First-principles data

When Nb2Pd9Cu (P4/mmm, No. 123) is calculated with r²SCAN, the shear modulus is 83.5 GPa, the Young's modulus is 219 GPa, the Poisson ratio is 0.31, the density is 11.2 g/cm³, the hydrostatic bulk modulus is 196 GPa and the universal anisotropy index is 0.42. When GaSn2Sb (I-42d) is calculated with r²SCAN+rVV10, the nearest neighbours (Ga–Sn) is 2.64 Å and the nearest neighbours (Sn–Sb) is 2.86 Å. We ran r²SCAN on Hf8C2N3 (C2/m, No. 12) and found that its reflectance (450 nm) is 38 %, its reflectance (550 nm) is 45 %, its reflectance (633 nm) is 48 % and its reflectance (650 nm) is 48 %. We ran r²SCAN on Pr2(CN2)3 (C2/m, No. 12) and found that its distance to the next valence band is 0.35 eV. We ran r²SCAN on VRhAu (Cmcm, No. 63) and found that its mean Bader basin volume (V) is 9.6 Å³, its mean Bader basin volume (Rh) is 16.9 Å³ and its mean Bader basin volume (Au) is 18.5 Å³. When Cs2LiGaAs2 (Ibam, No. 72) is calculated with r²SCAN+rVV10, the volume is 28.6 Å³ per atom. When Rb2CeNpS4 (P2/m, No. 10) is calculated with r²SCAN+rVV10, the electron density of states mass is 0.99 m_e, the effective density of conduction states at 300 K is 2.5e+19 per cm³, the distance to the next conduction band of its spin is 0.02 eV, the hole density of states mass is 25 m_e, the effective density of valence states at 300 K is 3.1e+21 per cm³ and the distance to the next valence band of its spin is 0.41 eV. When ordered MgW0.5Mo0.5O3 (P1, No. 1) is calculated with r²SCAN+U, the bulk over shear modulus is 2.17, the longitudinal sound speed is 6.82 km/s, the transverse sound speed is 3.64 km/s, the mean sound speed is 4.07 km/s, the Debye temperature is 545 K and the minimum lattice thermal conductivity is 1.6 W/(m K). When CoIrAl2 (Fm-3m) is calculated with r²SCAN, the states at Fermi level with spin-orbit coupling is 0.24 per eV per atom and the cohesive energy with spin-orbit coupling is 5.36 eV/atom. We ran r²SCAN on Y5SiS5 (C2/m, No. 12) and found that its elastic constant (C46) is -0.3 GPa. When Pt5Ag4 (I4/mmm, No. 139) is calculated with r²SCAN, the states at the Fermi level per eV per atom of its element (Pt 5d) is 0.56 and the states at the Fermi level per eV per atom of its element (Ag 4d) is 0.071. We ran r²SCAN on Ba3Pd7Sn2 (R-3m, No. 166) and found that its electrons per atom (filled shells, Ba 5p) is 5.9, its band centre from the Fermi level (filled shells, Ba 5p) is -13.91 eV, its electrons per atom (filled shells, Pd 4d) is 9.5, its band centre from the Fermi level (filled shells, Pd 4d) is -2.84 eV, its electrons per atom (filled shells, Sn 5s) is 1.5 and its band centre from the Fermi level (filled shells, Sn 5s) is -7.88 eV. We ran r²SCAN on BaPt2InSn (P4/nmm) and found that its interband ε2 (0.5 eV) is 56, its interband ε2 (0.75 eV) is 41, its interband ε2 (1 eV) is 41, its interband ε2 (1.25 eV) is 36, its interband ε2 (1.5 eV) is 24 and its interband ε2 (2 eV) is 12. We ran r²SCAN+rVV10 on C6H8O6 (P21, No. 4) and found that its distance to the next valence band is 0.02 eV. We ran r²SCAN on FeCo2CuN (P4/mmm, No. 123) and found that its net magnetic moment is 1.17 μB per atom. We ran r²SCAN+U+rVV10 on RbTlFe2Cl8 (C2/m) and found that its electrons per atom (filled shells, Rb 4p) is 6.0, its band centre from the valence band top (filled shells, Rb 4p) is -8.73 eV, its electrons per atom (filled shells, Tl 6s) is 2.0, its band centre from the valence band top (filled shells, Tl 6s) is -2.56 eV, its electrons per atom (filled shells, Tl 6p) is 0.7 and its electrons per atom (filled shells, Fe 3d) is 5.8.